Calculated properties

Q: What does r2SCAN+rVV10 with HSE06 band edges give for F on Se's site in Bi3InSn2Se8 (C2/m) (site 4i at 0.12 0 0.46, in the growth that favours it most)?
A: The defect formation energy ΔHD,q (q = +1, EF = EV) is 0.10 eV and the defect formation energy ΔHD,q (q = 0, EF = EV) is 0.75 eV.

Task: estimate the RPA+ on r2SCAN's orbitals result for migration of the fluorine vacancy in fluorite-type strontium fluoride (q = +1).
Answer: migration energy for a single jump over the shortest distance (2.90 Å) 0.37 eV

Task: estimate the DFT-r2SCAN result for the (101̄0) facet of TiCrC (P6̄2m, hexagonal) (Ti-terminated, with C beneath).
Answer: azimuthally averaged tensile surface stress 1.7 N/m

Task: estimate the r2SCAN with HSE06 band edges result for Ag₂HgGeS₄ (I4̄2m, tetragonal).
Answer: p-type limit of EF − EV 0.39 eV and n-type pinning energy below the conduction band minimum 0.08 eV